An O atom (neighbours Ga at 1.88 Å (which has 4 O), Ga at 1.88 Å (4 O), Ga at 2.03 Å (5 O); 3.34 Å from the defect) at an O vacancy (charge 0; the missing O was bonded to 2 Ga and 2 Zn; nearest metals Zn at 2.1 Å, Ga at 2.2 Å, Ga at 2.2 Å, Zn at 2.3 Å and Ga at 3.5 Å) in amorphous Ga-Zn mixed oxide with a molar Ga-to-Zn ratio of 2:1 (broadening width 1 eV, energies corrected to reproduce the experimental peak in ZnO) was studied in r2SCAN with half a core hole (remark: such values missed their lab check; a learned potential made the glass), where its leading-edge position of the O K-edge XAS at σ_abs = 0.25 Mb equals 532.46 eV, its O K-edge XAS centroid (528–548 eV) equals 539.11 eV, its O K-edge XAS peak position (1st of 2 peaks) equals 534.3 eV and its position of the 2nd of 2 oxygen K-edge absorption peaks equals 540.0 eV. An O atom (neighbours In at 2.11 Å (which has 5 O), In at 2.12 Å (6 O), In at 2.29 Å (5 O), In at 2.57 Å (6 O); 2.57 Å from the defect) at an O vacancy (charge 0; the missing O was bonded to 3 In; nearest metals In at 1.6 Å, In at 1.9 Å, In at 2.3 Å, In at 3.3 Å and In at 3.5 Å) in amorphous In-Ga mixed oxide with a molar In-to-Ga ratio of 2:1 (broadening width 1 eV, energies corrected to reproduce the experimental peak in ZnO) was studied in LAK with a full core hole on r2SCAN geometries (remark: such values missed their lab check; a learned potential made the glass), where its leading-edge position of the O K-edge XAS at σ_abs = 0.25 Mb equals 531.02 eV, its O K-edge XAS centroid (528–548 eV) equals 537.65 eV, its O K-edge XAS peak position (1st of 4 peaks) equals 532.5 eV, its position of the 2nd of 4 oxygen K-edge absorption peaks equals 534.2 eV, its O K-edge photoabsorption peak location (no. 3 of 4) equals 536.5 eV and its photon energy of the 4th of 4 absorption maxima at the oxygen K edge equals 540.2 eV. An O atom (neighbours In at 2.08 Å (which has 4 O), In at 2.11 Å (5 O), In at 2.17 Å (6 O)) in In2O3 with an amorphous structure (pristine structure from quench run 7, 1 eV line broadening, absolute energy scale set by the measured peak of ZnO) was studied in LAK with a full core hole on r2SCAN geometries (remark: such values missed their lab check; a learned potential made the glass), where its leading-edge position of the O K-edge XAS at σ_abs = 0.25 Mb equals 530.96 eV, its O K-edge XAS centroid (528–548 eV) equals 537.76 eV, its O K-edge XAS peak position (1st of 3 peaks) equals 533.2 eV, its position of the 2nd of 3 oxygen K-edge absorption peaks equals 537.5 eV and its O K-edge photoabsorption peak location (no. 3 of 3) equals 546.3 eV. An O atom (neighbours Ga at 1.80 Å (which has 4 O), Zn at 1.88 Å (4 O), Zn at 1.95 Å (5 O)) in amorphous InGaZnO4 with a low mass density of 5.53 g cm⁻³ (pristine structure from quench run 5, 1 eV line broadening, absolute energy scale set by the measured peak of ZnO) was studied in r2SCAN with a full core hole (remark: such values missed their lab check; a learned potential made the glass), where its leading-edge position of the O K-edge XAS at σ_abs = 0.25 Mb equals 532.16 eV, its O K-edge XAS centroid (528–548 eV) equals 538.56 eV, its O K-edge XAS peak position (1st of 2 peaks) equals 534.5 eV and its position of the 2nd of 2 oxygen K-edge absorption peaks equals 538.6 eV. Within LAK with a full core hole on r2SCAN geometries, an O atom (of a hydroxyl; neighbours Ga at 2.02 Å (which has 5 O), Ga at 2.15 Å (5 O), In at 2.32 Å (6 O); H at 0.991 Å; 0.99 Å from the defect) at interstitial H (charge +1; as a hydroxyl; nearest metals Ga at 2.5 Å, Ga at 2.6 Å, In at 2.8 Å, Ga at 2.8 Å and Ga at 2.8 Å) in amorphous In-Ga mixed oxide with a molar In-to-Ga ratio of 1:5 (broadening width 1 eV, energies corrected to reproduce the experimental peak in ZnO) (remark: such values missed their lab check; a learned potential made the glass; includes a lasting rearrangement of the glass) is found to have a leading-edge position of the O K-edge XAS at σ_abs = 0.25 Mb of 533.78 eV, an O K-edge XAS centroid (528–548 eV) of 539.65 eV, an O K-edge XAS peak position (1st of 2 peaks) of 536.6 eV and a position of the 2nd of 2 oxygen K-edge absorption peaks of 540.0 eV. Within r2SCAN with half a core hole, an O atom (neighbours Zn at 1.97 Å (which has 4 O), In at 2.15 Å (4 O), In at 2.22 Å (6 O), In at 2.34 Å (6 O); 2.69 Å from the defect) at an O vacancy (charge +2; the missing O was bonded to 3 In; nearest metals In at 2.0 Å, In at 2.5 Å, In at 3.4 Å, In at 3.5 Å and In at 3.7 Å) in amorphous In-Zn mixed oxide with a molar In-to-Zn ratio of 2:1 (broadening width 1 eV, energies corrected to reproduce the experimental peak in ZnO) (remark: such values missed their lab check; a learned potential made the glass) is found to have a leading-edge position of the O K-edge XAS at σ_abs = 0.25 Mb of 530.71 eV, an O K-edge XAS centroid (528–548 eV) of 538.10 eV, an O K-edge XAS peak position (1st of 2 peaks) of 534.7 eV and a position of the 2nd of 2 oxygen K-edge absorption peaks of 539.5 eV. An O atom (neighbours Ga at 1.82 Å (which has 4 O), Zn at 1.89 Å (4 O), Zn at 1.96 Å (4 O)) in amorphous Ga-Zn oxide (Ga:Zn = 1:1) (defect-free, quenched sample 4, 1 eV broadening, energy scale calibrated to ZnO's measured peak) was studied in LAK with a full core hole on r2SCAN geometries (remark: such values missed their lab check; a learned potential made the glass), where its leading-edge position of the O K-edge XAS at σ_abs = 0.25 Mb equals 532.29 eV, its O K-edge XAS centroid (528–548 eV) equals 538.54 eV, its O K-edge XAS peak position (1st of 4 peaks) equals 533.9 eV, its position of the 2nd of 4 oxygen K-edge absorption peaks equals 537.4 eV, its O K-edge photoabsorption peak location (no. 3 of 4) equals 541.2 eV and its photon energy of the 4th of 4 absorption maxima at the oxygen K edge equals 544.4 eV. An O atom (neighbours Ga at 1.85 Å (which has 4 O), Ga at 1.90 Å (3 O), Ga at 1.93 Å (4 O); 2.2 Å from the defect) at an O vacancy (charge 0; the missing O was bonded to 4 Ga; nearest metals Ga at 1.8 Å, Ga at 2.1 Å, Ga at 2.3 Å, Ga at 2.3 Å and Ga at 3.2 Å) in amorphous In-Ga mixed oxide with a molar In-to-Ga ratio of 1:2 (broadening width 1 eV, energies corrected to reproduce the experimental peak in ZnO) was studied in r2SCAN with half a core hole (remark: such values missed their lab check; a learned potential made the glass), where its leading-edge position of the O K-edge XAS at σ_abs = 0.25 Mb equals 532.80 eV, its O K-edge XAS centroid (528–548 eV) equals 539.11 eV, its O K-edge XAS peak position (1st of 2 peaks) equals 535.4 eV and its position of the 2nd of 2 oxygen K-edge absorption peaks equals 541.5 eV. Within LAK with a full core hole on r2SCAN geometries, an O atom (neighbours Ga at 1.86 Å (which has 4 O), Ga at 1.96 Å (3 O), In at 2.14 Å (6 O); 2.28 Å from the defect) at an O vacancy (charge 0; the missing O was bonded to 3 Ga; nearest metals Ga at 1.2 Å, Ga at 1.7 Å, Ga at 3.0 Å, Zn at 3.1 Å and Ga at 3.5 Å) in amorphous indium gallium zinc oxide with an atomic ratio of In:Ga:Zn = 1:4:1 (broadening width 1 eV, energies corrected to reproduce the experimental peak in ZnO) (remark: such values missed their lab check; a learned potential made the glass) is found to have a leading-edge position of the O K-edge XAS at σ_abs = 0.25 Mb of 532.33 eV, an O K-edge XAS centroid (528–548 eV) of 538.50 eV, an O K-edge XAS peak position (1st of 3 peaks) of 533.9 eV, a position of the 2nd of 3 oxygen K-edge absorption peaks of 538.5 eV and an O K-edge photoabsorption peak location (no. 3 of 3) of 545.7 eV. Within r2SCAN with half a core hole, an O atom (neighbours Zn at 2.02 Å (which has 5 O), In at 2.12 Å (6 O), In at 2.12 Å (5 O), In at 2.33 Å (6 O)) in amorphous In-Ga-Zn oxide (In:Ga:Zn = 10:1:1) (defect-free, quenched sample 5, 1 eV broadening, energy scale calibrated to ZnO's measured peak) (remark: such values missed their lab check; a learned potential made the glass) is found to have a leading-edge position of the O K-edge XAS at σ_abs = 0.25 Mb of 531.43 eV, an O K-edge XAS centroid (528–548 eV) of 538.52 eV, an O K-edge XAS peak position (1st of 2 peaks) of 533.0 eV and a position of the 2nd of 2 oxygen K-edge absorption peaks of 537.8 eV. An O atom (neighbours Ga at 1.77 Å (which has 4 O), Ga at 1.79 Å (5 O)) in amorphous Ga-Zn mixed oxide with a molar Ga-to-Zn ratio of 5:1 (pristine structure from quench run 1, 1 eV line broadening, absolute energy scale set by the measured peak of ZnO) was studied in LAK with a full core hole on r2SCAN geometries (remark: such values missed their lab check; a learned potential made the glass), where its leading-edge position of the O K-edge XAS at σ_abs = 0.25 Mb equals 531.66 eV, its O K-edge XAS centroid (528–548 eV) equals 538.52 eV, its O K-edge XAS peak position (1st of 2 peaks) equals 533.9 eV and its position of the 2nd of 2 oxygen K-edge absorption peaks equals 537.3 eV. An O atom (neighbours Ga at 1.88 Å (which has 4 O), Zn at 1.92 Å (3 O), In at 2.06 Å (4 O); 2.83 Å from the defect) at an O vacancy (charge +2; the missing O was bonded to 2 In and 1 Zn; nearest metals In at 2.2 Å, In at 2.3 Å, Zn at 2.5 Å, Zn at 2.9 Å and Ga at 3.5 Å) in amorphous In-Ga-Zn oxide (In:Ga:Zn = 2:1:2) (1 eV broadening, energy scale calibrated to ZnO's measured peak) was studied in r2SCAN with a full core hole (remark: such values missed their lab check; a learned potential made the glass), where its leading-edge position of the O K-edge XAS at σ_abs = 0.25 Mb equals 532.14 eV, its O K-edge XAS centroid (528–548 eV) equals 538.25 eV, its O K-edge XAS peak position (1st of 2 peaks) equals 535.6 eV and its position of the 2nd of 2 oxygen K-edge absorption peaks equals 545.8 eV.